Crystal	Symmetry	System	Theory	Remark	Result	lab value
zinc-blende AlP	F-43m	(110) surface, 11.7 Å film	LDA	-	electron affinity 4.82 eV	-
SrGaAl2As	P3m1, No. 156	(11-20) surface, 4.2 Å thin film	LDA	-	ionization potential 4.09 eV	-
Ba2ZrSnP2Cl2	-	2D sheet	HSE	doubtful	ionization potential 3.81 eV	-
PbSn2O3	P21/m, No. 11	-	PBE+D3(BJ)	-	lattice constant a 4.841 Å; lattice constant b 3.905 Å; lattice constant c 11.70 Å; density 7.397 g/cm³; mean distance to the nearest neighbour 2.230 Å; β of the conventional cell 90.69 °	-
RuNi	R-3m, No. 166	-	GGA-PBE	-	energy of formation 0.16 eV per atom	-
InAlO3	Cm, No. 8	-	GGA-PBEsol	-	volume 11.1 Å³ per atom	-
ordered W0.5Mo0.5Se2	P-6m2, No. 187	neutral V_Se center (next to 3 W), 24-atom supercell at +0.75% equibiaxial strain parallel to (0001), pure elements as reservoirs	optB88-vdW	doubtful: it includes the strain energy of another functional's geometry	defect formation energy 2.83 eV	-
ScLaBiFeO6	R3, No. 146	-	GGA-PBEsol	not the ground state	elastic constant C44 53.50 GPa; highest zone-centre vibration of the computed cell 656.5 cm⁻¹; largest spin moment on one atom 3.670 μB; Poisson's ratio (Hill average) 0.293; longitudinal speed of sound in a polycrystal 5.273 km/s; transverse speed of sound in a polycrystal 2.851 km/s	-
TaP	P-6m2, No. 187	(11-20) surface, 8.3 Å thin film	LDA	-	work function 4.47 eV	-
ordered K0.5Na0.5TaO3	R3, No. 146	-	r²SCAN	doubtful	hole mass (harmonic mean over directions) 3.568 m_e	-
MgCu4Sn	F-43m, No. 216	-	GGA-PBEsol	-	lattice constant a 6.971 Å	a = 7.044 Å (cubic, ordered Cu2Mg (C15) type, X-ray diffraction)
Hf3P2	Pnma, No. 62	(010) surface, 7.1 Å thin film	GGA-PBEsol	-	calculated band gap 0.00 eV	-
BiSb5Se3Te6	Cm, No. 8	neutral V_Te center (site 5 of 6), vs. pure elements, 45 atoms/cell	PET-OMAD-S+D3(BJ) (machine-learned potential)	-	defect formation energy 1.61 eV	-
YCoGa5	P4/mmm, No. 123	Fe_Co center, sublattice concentration 1/4	MACE-MPA-0 (machine-learned potential)	-	substitution energy 0.48 eV	-
quartz (SiO2)	P3221, No. 154	(0001) surface, 9.2 Å thin film	PBE+D3(BJ)	doubtful: it includes the strain energy of another functional's geometry	surface energy 2.25 J/m²	SiO2 (quartz, P3121): mean surface energy = 0.78 J/m² (powder)
GaInAsBi	P3m1	(11-20) surface, 8.7 Å film	HSE03	-	calculated band gap 1.15 eV	-